Formula & Case & Method & Remark & ε(+1/0) − E$_{VBM}$, 4H-SiC [eV] & ε(0/-1) − E$_{VBM}$, 4H-SiC [eV] \\
\hline
C on Si's site with added H near the interface of nitrided SiO2 on the polar faces of 4H-SiC & d = 3.2 Å into 4H-SiC, interface 1, 4H-SiC (0001) (Si face)/nitrided SiO$_{2}$ & HSE06 & one site in one model; the passivant doesn't stay bonded at the defect; this method missed its lab check & 1.59 & 1.98 \\